WC run on AgVTiZr3 (I4/mmm) (remark: doubtful: it includes the strain energy of another functional's geometry) finished: energy of mixing from Zr3Ti2Ag and Zr3V2Ag in the P4/mmm structure = 14.88 meV/atom